Calculations on K2SbTe3 (space group P4/nmm) with r2SCAN+rVV10 yield a minimum plasma energy over polarizations of 0.04 eV, a solar absorption efficiency of a flat surface of 32 %, a −ε′/ε″ (633 nm) of 9.62, a power reflection coefficient at 633 nm of 68 %, a T_vis (daylight, 10 nm thick film) of 76 % and a reflectance contrast between polarisations at 633 nm of 83 points.